RbAgS (P4/nmm), on the lattice of RbNaS | GGA-PBEsol | average nearest-neighbor distance ⟨d<sub>NN</sub>⟩: 2.942 Å | average distance from the Ag site to its 4 nearest neighbors: 2.711 Å
β-Pb3P2O8 (R-3m), +3% biaxial strain in the (11-20) plane, other dimensions held | rev-vdW-DF2 | average nearest-neighbor distance ⟨d<sub>NN</sub>⟩: 1.759 Å | shortest bond length from Pb to its first coordination sphere: 2.344 Å | longest Pb–neighbour distance in the first coordination sphere: 2.650 Å
AgNbO3 (Pm-3m), on the lattice of NaNbO3 | r²SCAN | average nearest-neighbor distance ⟨d<sub>NN</sub>⟩: 2.137 Å | average distance from the Ag site to its 12 nearest neighbors: 2.790 Å
MgCd2SnO4 (P3m1), on the lattice of MgCd2ZnO4 | GGA-PBE | average nearest-neighbor distance ⟨d<sub>NN</sub>⟩: 2.073 Å | average distance from the Sn site to its 4 nearest neighbors: 2.222 Å
orthorhombic TiW<sub>6</sub> (Fmmm), +2.4% biaxial strain in the (001) plane, other dimensions held | GGA-PBEsol | average nearest-neighbor distance ⟨d<sub>NN</sub>⟩: 2.741 Å | shortest bond length from W to its first coordination sphere: 2.731 Å | longest W–neighbour distance in the first coordination sphere: 2.801 Å
hexagonal CdS (P6<sub>3</sub>mc), +1.2% shear strain between [11-20] and [1-100] | GGA-PBE | average nearest-neighbor distance ⟨d<sub>NN</sub>⟩: 2.567 Å | shortest bond length from Cd to its first coordination sphere: 2.567 Å | longest Cd–neighbour distance in the first coordination sphere: 2.571 Å
tetragonal KGe<sub>2</sub>Br<sub>5</sub> (I4/mcm), on the lattice of KSn2Br5 | r²SCAN | average nearest-neighbor distance ⟨d<sub>NN</sub>⟩: 2.690 Å | average distance from the Ge site to its 8 nearest neighbors: 3.213 Å
SnSi3 (P3m1), on the lattice of GeSi3 | GGA-PBE | average nearest-neighbor distance ⟨d<sub>NN</sub>⟩: 2.341 Å | average distance from the Sn site to its 4 nearest neighbors: 2.471 Å
cubic Ca<sub>2</sub>NiWO<sub>6</sub> (Fm-3m), on the lattice of Sr2NiWO6 | GGA-PBEsol | average nearest-neighbor distance ⟨d<sub>NN</sub>⟩: 2.100 Å | average distance from the Ca site to its 12 nearest neighbors: 2.774 Å
SnZnSi2O6 (C2/c), +2.25% biaxial strain in the (100) plane, other dimensions held | r²SCAN | average nearest-neighbor distance ⟨d<sub>NN</sub>⟩: 1.717 Å | shortest bond length from Si to its first coordination sphere: 1.617 Å | longest Si–neighbour distance in the first coordination sphere: 1.653 Å
rhombohedral Hg<sub>2</sub>TeS (R-3m), on the lattice of Pb2TeS | GGA-PBE | average nearest-neighbor distance ⟨d<sub>NN</sub>⟩: 3.094 Å | average distance from the Hg site to its 6 nearest neighbors: 3.145 Å
trigonal Al<sub>8</sub>P<sub>2</sub>As<sub>3</sub>Sb<sub>3</sub> (P3m1), +2.4% uniaxial strain along [0001], other dimensions held | r²SCAN | average nearest-neighbor distance ⟨d<sub>NN</sub>⟩: 2.506 Å | shortest bond length from Al to its first coordination sphere: 2.413 Å | longest Al–neighbour distance in the first coordination sphere: 2.716 Å
hexagonal NbMoN<sub>2</sub> (P6<sub>3</sub>/mmc), +2.4% uniaxial strain along [0001], other dimensions held | GGA-PBE | average nearest-neighbor distance ⟨d<sub>NN</sub>⟩: 2.200 Å | shortest bond length from Mo to its first coordination sphere: 2.168 Å | longest Mo–neighbour distance in the first coordination sphere: 2.168 Å
Zr<sub>2</sub>Se<sub>3</sub>S<sub>3</sub>, atomically thin sheet, -1% biaxial strain in its plane | LDA | average nearest-neighbor distance ⟨d<sub>NN</sub>⟩: 2.405 Å | thickness excluding van der Waals radii: 6.259 Å | shortest bond length from Se to its first coordination sphere: 2.257 Å | longest Se–neighbour distance in the first coordination sphere: 2.759 Å
ZrSiO4 (P-4m2), on the lattice of ZrTiO4 | GGA-PBEsol | average nearest-neighbor distance ⟨d<sub>NN</sub>⟩: 1.943 Å | average distance from the Si site to its 4 nearest neighbors: 1.901 Å
ZrTe<sub>2</sub>, atomically thin sheet, -0.5% uniaxial strain along a shortest lattice vector | GGA-PBE | average nearest-neighbor distance ⟨d<sub>NN</sub>⟩: 2.909 Å | thickness excluding van der Waals radii: 3.616 Å | shortest bond length from Te to its first coordination sphere: 2.909 Å | longest Te–neighbour distance in the first coordination sphere: 2.912 Å | in-plane strain perpendicular to the loading direction: 0.072 %
monoclinic Hf<sub>2</sub>ZrTiO<sub>8</sub> (Cm), +3% uniaxial strain along [001], other dimensions held | GGA-PBEsol | average nearest-neighbor distance ⟨d<sub>NN</sub>⟩: 2.020 Å | shortest bond length from Ti to its first coordination sphere: 1.948 Å | longest Ti–neighbour distance in the first coordination sphere: 2.076 Å
TiS2, sheet, on the lattice of SnS2 | GGA-PBE | average nearest-neighbor distance ⟨d<sub>NN</sub>⟩: 2.497 Å | thickness excluding van der Waals radii: 2.596 Å | average distance from the Ti site to its 6 nearest neighbors: 2.497 Å
SrPbTi2O6 (I-42m), on the lattice of SrCaTi2O6 | GGA-PBE | average nearest-neighbor distance ⟨d<sub>NN</sub>⟩: 2.087 Å | average distance from the Pb site to its 8 nearest neighbors: 2.685 Å
tetragonal BaSrTi<sub>2</sub>O<sub>6</sub> (P4/mmm), on the lattice of BaSrHf2O6 | GGA-PBE | average nearest-neighbor distance ⟨d<sub>NN</sub>⟩: 2.264 Å | average distance from the Ti site to its 6 nearest neighbors: 2.093 Å
orthorhombic In<sub>2</sub>GaN<sub>3</sub> (Cmc2<sub>1</sub>), on the lattice of In2AlN3 | GGA-PBEsol | average nearest-neighbor distance ⟨d<sub>NN</sub>⟩: 1.999 Å | average distance from the Ga site to its 4 nearest neighbors: 1.933 Å
CsCl-type CoSi (Pm-3m), on the lattice of CoAl | GGA-PBEsol | average nearest-neighbor distance ⟨d<sub>NN</sub>⟩: 2.445 Å | average distance from the Si site to its 8 nearest neighbors: 2.445 Å
trigonal MgCdSSe (P3m1), +2.4% biaxial strain in the (10-10) plane, other dimensions held | GGA-PBE | average nearest-neighbor distance ⟨d<sub>NN</sub>⟩: 2.593 Å | shortest bond length from Cd to its first coordination sphere: 2.615 Å | longest Cd–neighbour distance in the first coordination sphere: 2.676 Å
monoclinic MnCoAs<sub>4</sub> (P2/m), +2% biaxial strain in the (001) plane, other dimensions held | GGA-PBEsol | average nearest-neighbor distance ⟨d<sub>NN</sub>⟩: 2.376 Å | shortest bond length from As to its first coordination sphere: 2.376 Å | longest As–neighbour distance in the first coordination sphere: 2.554 Å
orthorhombic W<sub>2</sub>IrCu (Pmm2), on the lattice of W2IrPt | GGA-PBE | average nearest-neighbor distance ⟨d<sub>NN</sub>⟩: 2.758 Å | average distance from the Cu site to its 12 nearest neighbors: 2.781 Å
trigonal Ti<sub>2</sub>WMoS<sub>8</sub> (P3m1), +1.2% shear strain between [1-100] and [11-20] | rev-vdW-DF2 | average nearest-neighbor distance ⟨d<sub>NN</sub>⟩: 2.417 Å | shortest bond length from S to its first coordination sphere: 2.408 Å | longest S–neighbour distance in the first coordination sphere: 2.435 Å
rhombohedral Y<sub>2</sub>ScInN<sub>4</sub> (R3m), +1.5% shear strain between [1-100] and [0001] | GGA-PBEsol | average nearest-neighbor distance ⟨d<sub>NN</sub>⟩: 2.327 Å | shortest bond length from Sc to its first coordination sphere: 2.259 Å | longest Sc–neighbour distance in the first coordination sphere: 2.346 Å
Cr3Si-type V<sub>3</sub>Co, on the lattice of V3Rh | GGA-PBE | average nearest-neighbor distance ⟨d<sub>NN</sub>⟩: 2.457 Å | average distance from the Co site to its 12 nearest neighbors: 2.669 Å
rhombohedral InAlO<sub>3</sub> (R-3), on the lattice of GaAlO3 | GGA-PBE | average nearest-neighbor distance ⟨d<sub>NN</sub>⟩: 1.863 Å | average distance from the In site to its 6 nearest neighbors: 2.122 Å
Mg4PbSi (R3m), on the lattice of In4PbSi | GGA-PBEsol | average nearest-neighbor distance ⟨d<sub>NN</sub>⟩: 2.836 Å | average distance from the Mg site to its first coordination shell: 3.083 Å
orthorhombic YSc<sub>2</sub>In<sub>2</sub>N<sub>5</sub> (Immm), +2% biaxial strain in the (100) plane, other dimensions held | GGA-PBEsol | average nearest-neighbor distance ⟨d<sub>NN</sub>⟩: 2.297 Å | shortest bond length from N to its first coordination sphere: 2.258 Å | longest N–neighbour distance in the first coordination sphere: 2.385 Å
tetragonal GeZnO<sub>2</sub> (P4/nmm), on the lattice of SnZnO2 | rev-vdW-DF2 | average nearest-neighbor distance ⟨d<sub>NN</sub>⟩: 2.098 Å | average distance from the Ge site to its 4 nearest neighbors: 2.178 Å